Computed values

Task: estimate the HSE06 result for PdSiTe (F-43m).
Answer: electronic density of states near the Fermi level (within about 0.2 eV) 0.111 states/eV per atom, modulus of rigidity (Hill average) 10.98 GPa, Young's modulus (Voigt–Reuss–Hill average) 31.73 GPa, elastic tensor component C11 129.7 GPa, elastic tensor component C12 79.09 GPa and elastic tensor component C44 5.79 GPa

Task: estimate the rev-vdW-DF2 result for Sc₂Te₃ (scandium(III) telluride) (C2/c, no. 15) (at 4 GPa).
Answer: electronic density of states near the Fermi level (within about 0.2 eV) 0.089 states/eV per atom

Q: What does HSE06 give for Cu₂Sr (Fd3̄m, no. 227)?
A: The electronic density of states near the Fermi level (within about 0.2 eV) is 0.471 states/eV per atom.

Task: estimate the HSE06 result for N₂Ti₃ (R3̄m, no. 166) (on the lattice of Hf3N2).
Answer: electronic density of states near the Fermi level (within about 0.2 eV) 0.275 states/eV per atom